Calculated properties

Within r2SCAN, orthorhombic Ga$_{2}$Ru (Fddd) (temperature: 110) is found to have a r2SCAN Boltzmann-transport lattice thermal conductivity κ$_{l}$ along the best-conducting direction at 110 K of 30.38 W/mK, a directionally averaged lattice thermal conductivity κ$_{l}$ at 110 K for a monoisotopic composition (Peierls–Boltzmann equation, r2SCAN) of 24.22 W/mK, a four-phonon (4ph) share of scattering among the phonons responsible for heat transport at 110 K from the Peierls–Boltzmann equation in r2SCAN of 2.1 %, a phonon mean free path at 50% cumulative lattice thermal conductivity at 110 K (BTE, r2SCAN) of 136.8 nm, a lattice thermal conductivity along the a axis at 110 K from the Boltzmann transport equation with r2SCAN of 18.89 W/mK and a phonon thermal conductivity along b at 110 K from r²SCAN Boltzmann transport calculations of 18.77 W/mK.